PET-OMAD-S (machine-learned potential) predicts that the neutral v(Nb) defect in a sheet of NbSe2 (36-atom supercell, Se-rich conditions) has a formation energy of 2.4 eV.
DFT (LDA) predicts that ordered Cs0.5K0.5Cl in Cmcm, no. 63 (remark: doubtful: it includes the strain energy of another functional's geometry) has a formation energy of -2.1 eV/atom.
DFT-PBEsol gives tetragonal BaO2 in I4/mmm (remark: doubtful) a lattice constant c of 6.802 Å. In experiments on BaO2 (I4/mmm), a = 3.807, c = 6.83 Å.
EAM (force field) predicts that TiMo5 in P2/m, no. 10 has a volume of 16 Å³/atom.